{"compound": "a-InGaZnO4 cooled at a rate of 270 × 10¹² K/s", "system": "O atom (neighbours Zn at 1.89 Å (which has 4 O), Zn at 1.94 Å (4 O), Zn at 2.12 Å (5 O), In at 2.14 Å (5 O)), defect-free, quenched sample 4, 1 eV broadening, energy scale calibrated to ZnO's measured peak", "method": "r2SCAN with half a core hole", "remark": "such values missed their lab check; a learned potential made the glass", "O K-edge absorption threshold (taken at a cross-section of 0.25 Mb) [eV]": 531.49, "spectral centroid Ec of the oxygen K-edge absorption in the range 528 to 548 eV [eV]": 538.95, "E_peak (O K-edge XAS, peak 1 of 2) [eV]": 533.8, "O K-edge NEXAFS peak energy (2nd peak out of 2) [eV]": 539.2}